First-principles data

Calculations on In4Sn4Bi3Sb in P-43m with r2SCAN+rVV10+SOC (remark: doubtful: the cell and its end members may not have kept one structure) yield an alloy formation enthalpy from the F-43m parent compounds InSnBi and InSnSb of -2.376 meV atom⁻¹.